DFT results

At the PBEsol level, a (10-10)-oriented trigonal IrCo4Pt surface [P-3m1] (9.0 Å thick) shows a nearest-neighbor distance averaged over all atoms of 2.412 Å, a z_max − z_min of the slab's atomic positions of 7.675 Å and a closest atom–atom distance of 2.313 Å.
According to PBEsol, a (110)-oriented tetragonal Fe2Co3Pt5 surface [P4/mmm] (3.8 Å thick) has a nearest-neighbor distance averaged over all atoms of 2.478 Å, a z_max − z_min of the slab's atomic positions of 1.866 Å and a closest atom–atom distance of 2.345 Å.
At the HSE06+D3 level, a 2D sheet of monoclinic InGa3Te2Se2 [Cm] (2 layers thick) shows a nearest-neighbor distance averaged over all atoms of 2.547 Å, an out-of-plane distance between the outermost atoms of 13.72 Å and an average spacing between adjacent layers of 8.565 Å.
At the r2SCAN level, the (10-10) surface of Ti5Si [R32] (8.6 Å film) shows a nearest-neighbor distance averaged over all atoms of 2.664 Å, a z_max − z_min of the slab's atomic positions of 7.447 Å and a closest atom–atom distance of 2.580 Å.